Calculated properties

1. ordered NaMgSb0.75P0.25 (#8): r2SCAN meta-GGA lattice parameter along the a axis 21.07 Å, unit cell dimension b 4.642 Å, lattice parameter c 8.037 Å
2. Au2AgSn (P-6m2): DFT-LDA lattice parameter along the a axis 4.151 Å, lattice parameter c 5.467 Å, density 12.63 g cm⁻³, mean nearest-neighbour (NN) spacing 2.727 Å, shortest nearest-neighbor distance 2.696 Å
3. hexagonal close-packed Ti: DFT (PBEsol) lattice parameter along the a axis 2.901 Å, lattice parameter c 4.590 Å; vs lab value: a = 2.95, c = 4.686 Å
4. SnC (#186), B at the C position (BC) (site 2 of 2), with 25% boron: r2SCAN meta-GGA lattice parameter along the a axis 3.583 Å, lattice parameter c 11.96 Å, mean distance between the dopant and its 4 nearest neighbours 2.263 Å, lattice volume change on a per-atom basis 3.377 %
5. TlVO3 (#57), H at the O position (H(O)) (site 3 of 3), 1/24 substitution: DFT (PBEsol) lattice parameter along the a axis 5.040 Å, unit cell dimension b 11.12 Å, lattice parameter c 5.796 Å, ⟨dNN⟩ at the dopant site 1.685 Å, lattice volume change on a per-atom basis -0.382 %
6. BaTa2O6 (#55): DFT (PBEsol) lattice parameter along the a axis 6.087 Å, unit cell dimension b 10.42 Å, lattice parameter c 3.918 Å, density 7.958 g cm⁻³, mean nearest-neighbour (NN) spacing 2.020 Å, shortest nearest-neighbor distance 1.915 Å; vs lab value: BaTa2O6 (hexagonal, P6/mmm): density = 7.65 g/cm³ (experimental density)
7. TaWN2 (#25), (010) biaxial strain ε = +1% (a {11-20} plane of the underlying hexagonal structure): DFT (PBE) lattice parameter along the a axis 2.897 Å, unit cell dimension b 2.922 Å, lattice parameter c 5.091 Å
8. Cu2Al3 (#166), Au at the Cu position (AuCu), with 12.5% gold: DFT (PBE) lattice parameter along the a axis 2.862 Å, lattice parameter c 31.12 Å, mean distance between the dopant and its 12 nearest neighbours 2.766 Å, lattice volume change on a per-atom basis 2.337 %
9. Al4P3As (R3m), Ga substituting for Al (site 3 of 4), 1 in 16: DFT (PBE) lattice parameter along the a axis 3.933 Å, lattice parameter c 38.52 Å, mean distance between the dopant and its 4 nearest neighbours 2.403 Å, lattice volume change on a per-atom basis 0.025 %
10. ordered Ga0.2Al0.8As (#44): DFT (PBE) lattice parameter along the a axis 4.062 Å, unit cell dimension b 20.30 Å, lattice parameter c 5.739 Å, density 3.875 g cm⁻³, mean nearest-neighbour (NN) spacing 2.484 Å, shortest nearest-neighbor distance 2.481 Å
11. PdNi3Ge2Si2 (#6): DFT (PBE) lattice parameter along the a axis 5.435 Å, unit cell dimension b 3.429 Å, lattice parameter c 5.889 Å, density 7.323 g cm⁻³, mean nearest-neighbour (NN) spacing 2.355 Å, average distance from Pd to its 10 nearest neighbors 2.643 Å
12. ordered In0.5Ga0.25Al0.25Sb (#115), Sn at the Sb position (SnSb) (next to 2 Al and 2 In), with 25% tin: DFT (PBEsol) lattice parameter along the a axis 4.419 Å, lattice parameter c 12.99 Å, mean distance between the dopant and its 4 nearest neighbours 2.767 Å, lattice volume change on a per-atom basis 0.104 %
13. CoSi (#146), As at the Si position (AsSi) (site 2 of 2), +1.6% biaxial strain in the (111) plane, 1/16 doping: DFT (PBEsol) lattice parameter along the a axis 6.302 Å, lattice parameter c 7.549 Å, mean distance between the dopant and its 13 nearest neighbours 2.565 Å, lattice volume change on a per-atom basis 0.503 %
14. ordered Cd0.25Zn0.75O (#6), Al at the Cd position (AlCd), 1/4 substitution: DFT (PBEsol) lattice parameter along the a axis 5.321 Å, unit cell dimension b 3.291 Å, lattice parameter c 5.694 Å, mean distance between the dopant and its 4 nearest neighbours 1.796 Å, lattice volume change on a per-atom basis -2.461 %
15. Ge2SbGaTe5 (#156), In at the Ge position (InGe) (site 1 of 2), with 12.5% indium: rev-vdW-DF2 lattice parameter along the a axis 4.206 Å, lattice parameter c 16.84 Å, mean distance between the dopant and its 6 nearest neighbours 3.029 Å, lattice volume change on a per-atom basis 0.932 %
16. Ta3WN4 (P-6m2), Bi substituting for W, 1 in 4: DFT (PBE) lattice parameter along the a axis 2.970 Å, lattice parameter c 11.68 Å, mean distance between the dopant and its 6 nearest neighbours 2.408 Å, lattice volume change on a per-atom basis 3.301 %